Computed values

Al(CO3)(OH) [Cc] / HSE06 hybrid DFT / cell volume per atom 10 Å³/atom
TaTe2Br6 [#2] / HSE06 hybrid DFT / calculated E_g^dir 1.28 eV
Mn5K2O10 [#12] / r2SCAN meta-GGA / calculated electronic band gap 0.7 eV
In2Rh7Ni3Ba6 [#164] / the learned potential PET-OMATPES, at its own relaxed structure and not DFT's / mean atomic volume of the MLFF-optimized structure 21.09 Å³/atom / formation energy from a machine learning potential at its own optimized geometries -0.186 eV per atom / ML-potential decomposition energy (negative if stable, all structures relaxed with the same potential) 155 meV per atom
P4S13 [P1] / PBE+D3 / cell volume per atom 27 Å³/atom
SiH4 [I-43m] / r2SCAN+D3 / magnetic moment 0.0 μ_B/atom
PdMnCs2Cl6 [#63] / r2SCAN+U+rVV10 / crystal density 4.14 g/cm³ / signed distance to the hull of all other phases (positive above) 15 meV per atom
UYbN2 [#141] / r2SCAN meta-GGA / crystal density 12.63 g/cm³ / signed distance to the hull of all other phases (positive above) 31 meV per atom / cohesion energy 5.89 eV per atom / density of states at the Fermi energy 0.48 per eV per atom
Eu3BrCl5 [#156] / r2SCAN meta-GGA / enthalpy of formation -2.7 eV per atom
Ru2SmSiN [#63] / GGA-PBE / compression modulus 185 GPa
Pt3Th [#221] / GGA-PBE / magnetic moment 0.0 μ_B/atom
K3Mn2F7 [I4/mmm] / r2SCAN meta-GGA / cell volume per atom 16 Å³/atom
AlGeTe [#166] / r2SCAN+rVV10 / calculated electronic band gap 0.9 eV
NbTlOBr4 [#75] / r2SCAN with spin-orbit coupling / r²SCAN spin-splitting energy ΔE at the VBM 33 meV / spin splitting at the bottom of the conduction band with the r2SCAN meta-GGA 1 meV / r²SCAN conduction-band-edge Rashba constant 0.09 eV Å / r²SCAN single-axis weight of the spin polarisation at the bottom of the conduction band 50 % / r²SCAN-calculated overall uniaxial share of spin polarisation at the conduction band edge 50 %
MgH6F8 [P-3] / r2SCAN+rVV10 / magnetic moment 0.0 μ_B/atom
MnSe [#221] / GGA-PBE / crystal density 6.52 g/cm³ / signed distance to the hull of all other phases (positive above) 441 meV per atom / cohesion energy 3.26 eV per atom / density of states at the Fermi energy 0.62 per eV per atom [lab value: MnSe (Fm-3m): cohesive energy = 680 kJ/mol (heats of formation); MnSe (α, NaCl type, Fm-3m): density = 5.456 g/cm³ (X-ray lattice constant)]
AlGaIr [#216] / r2SCAN meta-GGA / magnetic moment 0.0 μ_B/atom
HfPd2Cd [Fm-3m] / r2SCAN meta-GGA / shear modulus 43 GPa / elastic modulus (E) 118 GPa
CoFe2CrO6 [R32] / r2SCAN+U / cell volume per atom 10 Å³/atom
Eu2O2S [#164] / r2SCAN meta-GGA / crystal density 6.95 g/cm³ / signed distance to the hull of all other phases (positive above) -56 meV per atom / cohesion energy 5.44 eV per atom / density of states at the Fermi energy 0.55 per eV per atom [lab value: density = 7.04 g/cm³ (hexagonal)]
α-U / r2SCAN meta-GGA / magnetic moment 0.0 μ_B/atom
Ta3Zr7N5 [#99] / r2SCAN meta-GGA / crystal density 9.34 g/cm³ / signed distance to the hull of all other phases (positive above) 61 meV per atom / cohesion energy 7.12 eV per atom / density of states at the Fermi energy 0.55 per eV per atom
Li4CrBr6F [F-43m] / r2SCAN+U / compression modulus 25 GPa
Pb2KI5 [#140] / r2SCAN+rVV10 / crystal density 5.96 g/cm³ / signed distance to the hull of all other phases (positive above) 8 meV per atom / cohesion energy 2.77 eV per atom